Simulation summary

r2SCAN+rVV10 run on Pd3Te8 (R-3, no. 148) finished: plasma frequency = 4.69 eV, rms Fermi velocity = 6.85 ×10⁵ m/s, resistivity times mean free path = 16.5 ×10⁻¹⁶ Ω m², lowest plasma frequency = 3.97 eV, highest plasma frequency = 5.85 eV, resistivity times mean free path along best axis = 11.2 ×10⁻¹⁶ Ω m²
r2SCAN run on InMoSn (Fddd, no. 70) finished: plasma frequency = 2.51 eV, rms Fermi velocity = 3.19 ×10⁵ m/s, resistivity times mean free path = 26.3 ×10⁻¹⁶ Ω m², lowest plasma frequency = 2.17 eV, highest plasma frequency = 2.69 eV, resistivity times mean free path along best axis = 22.8 ×10⁻¹⁶ Ω m²
r2SCAN run on Sr2Au4In2Ga (I4/mmm) finished: plasma frequency = 5.84 eV, rms Fermi velocity = 9.42 ×10⁵ m/s, resistivity times mean free path = 14.2 ×10⁻¹⁶ Ω m², lowest plasma frequency = 5.50 eV, highest plasma frequency = 6.48 eV, resistivity times mean free path along best axis = 11.8 ×10⁻¹⁶ Ω m²
r2SCAN+rVV10 run on FrNbTe3 (P6_3mc, no. 186) finished: plasma frequency = 0.99 eV, rms Fermi velocity = 2.53 ×10⁵ m/s, resistivity times mean free path = 139 ×10⁻¹⁶ Ω m², lowest plasma frequency = 0.96 eV, highest plasma frequency = 1.05 eV, resistivity times mean free path along best axis = 123 ×10⁻¹⁶ Ω m²
r2SCAN run on IrSc3Si3 (Pnma, no. 62) finished: plasma frequency = 1.65 eV, rms Fermi velocity = 1.85 ×10⁵ m/s, resistivity times mean free path = 39.1 ×10⁻¹⁶ Ω m², lowest plasma frequency = 1.61 eV, highest plasma frequency = 1.72 eV, resistivity times mean free path along best axis = 38.0 ×10⁻¹⁶ Ω m²
r2SCAN run on Co8IrZr3 (R3m, no. 160) finished: plasma frequency = 2.15 eV, rms Fermi velocity = 1.93 ×10⁵ m/s, resistivity times mean free path = 25.7 ×10⁻¹⁶ Ω m², lowest plasma frequency = 1.47 eV, highest plasma frequency = 2.42 eV, resistivity times mean free path along best axis = 22.8 ×10⁻¹⁶ Ω m²
r2SCAN run on Au5Ca2Zn12 (R-3m, no. 166) finished: plasma frequency = 4.31 eV, rms Fermi velocity = 6.02 ×10⁵ m/s, resistivity times mean free path = 17.9 ×10⁻¹⁶ Ω m², lowest plasma frequency = 4.17 eV, highest plasma frequency = 4.58 eV, resistivity times mean free path along best axis = 16.5 ×10⁻¹⁶ Ω m²
r2SCAN run on B2CrMn5Ti2 (P4/mbm, no. 127) finished: plasma frequency = 2.56 eV, rms Fermi velocity = 2.28 ×10⁵ m/s, resistivity times mean free path = 20.4 ×10⁻¹⁶ Ω m², lowest plasma frequency = 1.53 eV, highest plasma frequency = 3.88 eV, resistivity times mean free path along best axis = 10.2 ×10⁻¹⁶ Ω m²
r2SCAN run on BiMg6Zn (Amm2, no. 38) finished: plasma frequency = 5.53 eV, rms Fermi velocity = 8.32 ×10⁵ m/s, resistivity times mean free path = 14.1 ×10⁻¹⁶ Ω m², lowest plasma frequency = 4.94 eV, highest plasma frequency = 6.14 eV, resistivity times mean free path along best axis = 11.8 ×10⁻¹⁶ Ω m²
r2SCAN run on InPd2Sr6 (Immm, no. 71) finished: plasma frequency = 2.18 eV, rms Fermi velocity = 3.04 ×10⁵ m/s, resistivity times mean free path = 36.1 ×10⁻¹⁶ Ω m², lowest plasma frequency = 1.68 eV, highest plasma frequency = 2.70 eV, resistivity times mean free path along best axis = 28.5 ×10⁻¹⁶ Ω m²
r2SCAN run on CuLaZn (C2/m, no. 12) finished: plasma frequency = 3.51 eV, rms Fermi velocity = 4.32 ×10⁵ m/s, resistivity times mean free path = 18.8 ×10⁻¹⁶ Ω m², lowest plasma frequency = 3.07 eV, highest plasma frequency = 4.10 eV, resistivity times mean free path along best axis = 14.9 ×10⁻¹⁶ Ω m²
r2SCAN run on La4AmN5 (I4) finished: plasma frequency = 0.63 eV, rms Fermi velocity = 1.73 ×10⁵ m/s, resistivity times mean free path = 273 ×10⁻¹⁶ Ω m², lowest plasma frequency = 0.57 eV, highest plasma frequency = 0.66 eV, resistivity times mean free path along best axis = 204 ×10⁻¹⁶ Ω m²
r2SCAN run on Ca2InP3Pt7 (I-4m2, no. 119) finished: plasma frequency = 2.52 eV, rms Fermi velocity = 3.69 ×10⁵ m/s, resistivity times mean free path = 30.1 ×10⁻¹⁶ Ω m², lowest plasma frequency = 1.04 eV, highest plasma frequency = 3.00 eV, resistivity times mean free path along best axis = 21.4 ×10⁻¹⁶ Ω m²
r2SCAN run on beta-Al3Dy finished: plasma frequency = 3.93 eV, rms Fermi velocity = 6.60 ×10⁵ m/s, resistivity times mean free path = 22.4 ×10⁻¹⁶ Ω m², lowest plasma frequency = 3.84 eV, highest plasma frequency = 4.10 eV, resistivity times mean free path along best axis = 21.1 ×10⁻¹⁶ Ω m²
r2SCAN run on NbGe2 (P6422) finished: plasma frequency = 3.44 eV, rms Fermi velocity = 3.81 ×10⁵ m/s, resistivity times mean free path = 17.8 ×10⁻¹⁶ Ω m², lowest plasma frequency = 3.29 eV, highest plasma frequency = 3.71 eV, resistivity times mean free path along best axis = 17.6 ×10⁻¹⁶ Ω m²
r2SCAN run on PTaZr (Pnma, no. 62) finished: plasma frequency = 3.26 eV, rms Fermi velocity = 3.87 ×10⁵ m/s, resistivity times mean free path = 19.5 ×10⁻¹⁶ Ω m², lowest plasma frequency = 2.95 eV, highest plasma frequency = 3.42 eV, resistivity times mean free path along best axis = 17.2 ×10⁻¹⁶ Ω m²